Simulation summary

| compound | space group | case | functional | result |
|---|---|---|---|---|
| InBAs2 | P-4m2, #115 | ε_biax = +3% in the (001) plane | PBE | length of lattice vector a 3.897 Å; cell parameter along the c axis 5.705 Å; ρ_calc 5.279 g/cm³; ⟨dNN⟩ 2.334 Å; minimum first-shell coordination distance d_min of In 2.618 Å; d_max from In to its first coordination shell 2.618 Å |
| Se3Cl2 | P2_1/c, #14 | -2.4% strain applied along the [100] axis | r²SCAN+D3(BJ) | length of lattice vector a 6.798 Å; lattice parameter b 7.971 Å; cell parameter along the c axis 10.82 Å; ρ_calc 3.960 g/cm³; ⟨dNN⟩ 2.301 Å; minimum first-shell coordination distance d_min of Se 2.223 Å |
| GaAlAs2 | P3m1, #156 | ε_biax = -0.75% in the (0001) plane | PBEsol | length of lattice vector a 3.981 Å; cell parameter along the c axis 19.87 Å; ρ_calc 4.504 g/cm³; ⟨dNN⟩ 2.448 Å; minimum first-shell coordination distance d_min of As 2.444 Å; d_max from As to its first coordination shell 2.470 Å |
| Tl2SbBi | P4/mmm, #123 | -1% strain applied along the [001] axis | PBEsol | length of lattice vector a 4.752 Å; cell parameter along the c axis 5.127 Å; ρ_calc 10.61 g/cm³; ⟨dNN⟩ 3.360 Å; minimum first-shell coordination distance d_min of Tl 3.360 Å; d_max from Tl to its first coordination shell 3.495 Å |
| Ti2CdP2 | P4mm | at 10 GPa | PBEsol | length of lattice vector a 3.947 Å; cell parameter along the c axis 5.837 Å; ρ_calc 4.932 g/cm³; ⟨dNN⟩ 2.396 Å |
| Sn2GeSi | Pm, #6 | - | PBE | length of lattice vector a 7.498 Å; lattice parameter b 4.323 Å; cell parameter along the c axis 14.18 Å; ρ_calc 4.887 g/cm³; ⟨dNN⟩ 2.563 Å; β angle of the conventional unit cell 90.17 deg |
| Ga5P2As2Sb | R3m, #160 | - | PBEsol | length of lattice vector a 4.003 Å; cell parameter along the c axis 49.12 Å; ρ_calc 4.984 g/cm³; ⟨dNN⟩ 2.417 Å |
| GaAl7As8 | C2/m, #12 | -0.75% strain applied along the [100] axis | PBEsol | length of lattice vector a 11.81 Å; lattice parameter b 7.530 Å; cell parameter along the c axis 6.521 Å; ρ_calc 4.914 g/cm³; ⟨dNN⟩ 2.618 Å; minimum first-shell coordination distance d_min of Al 2.609 Å |